First-principles data

[HSE06 with r2SCAN's spin-orbit shift] HfSSe on MoSSe: calculated lower sheet's gap = 1.94 eV, calculated upper sheet's gap = 1.41 eV
[HSE06 with r2SCAN's spin-orbit shift] SnSb2Te4 on MoSi2N4: calculated lower sheet's gap = 2.40 eV, calculated upper sheet's gap = 0.585 eV
[HSE06 with r2SCAN's spin-orbit shift] 2D heterostructure ZrSeS/MoSSe: calculated lower sheet's gap = 1.94 eV, calculated upper sheet's gap = 1.38 eV
[HSE06 with r2SCAN's spin-orbit shift] 2D heterostructure CaI2/PbI2: calculated lower sheet's gap = 2.54 eV, calculated upper sheet's gap = 4.65 eV
[HSE06 with r2SCAN's spin-orbit shift] 2D heterostructure PtS2/HfNI: calculated lower sheet's gap = 1.37 eV, calculated upper sheet's gap = 2.62 eV